When neutral antisite Mo on the Rh sublattice (site 2 of 3) in Mo2IrRh5 (space group Amm2) (supercell size: 32 atoms) is calculated with SOGGA, the density of states within about 0.4 eV of the Fermi level is 0.732 states/eV per atom.
When In substituting for Pt in L12 TiPt3 (space group Pm-3m) (8.33% In) is calculated with r2SCAN+D3(BJ), the density of states within about 0.4 eV of the Fermi level is 0.968 states/eV per atom.
We ran DFT (PBEsol) on PdNiPtSi2 (space group Pmc2_1) and found that its density of states within about 0.4 eV of the Fermi level is 0.186 states/eV per atom, its shear modulus (Hill average) is 49.05 GPa, its Young's modulus (Hill average) is 136.2 GPa, its highest zone-centre vibration of the computed cell is 431.0 cm⁻¹, its energy of mixing from PdNi2Si2 and PdPt2Si2 in the P4/mbm structure is 20.23 meV/atom and its Poisson's ratio (Hill average) is 0.388.
When neutral antisite Rh on the Ru sublattice in RuRhCo (space group P3m1) (supercell size: 27 atoms) is calculated with DFT (PBEsol), the density of states within about 0.4 eV of the Fermi level is 1.288 states/eV per atom, the spin polarisation near the Fermi level is -9.18 % and the largest spin moment on one atom is 1.486 μB.
We ran PBEsol+SOC on gamma-TiAl (space group P4/mmm) and found that its density of states within about 0.4 eV of the Fermi level is 0.894 states/eV per atom.
When Au3Ag2In (space group P2/m) is calculated with optB88-vdW, the density of states within about 0.4 eV of the Fermi level is 0.297 states/eV per atom.
When neutral antisite Ti on the Mo sublattice (next to 8 Mo) in TiTa2Mo5 (space group I4/mmm) (supercell size: 32 atoms) is calculated with DFT (PBEsol), the density of states within about 0.4 eV of the Fermi level is 0.872 states/eV per atom.
We ran DFT-LDA on substitutional Cd on the In site (site 1 of 2) in Pt12PdIn3 (space group P4/mmm) (1 of 6 replaced) and found that its density of states within about 0.4 eV of the Fermi level is 0.870 states/eV per atom.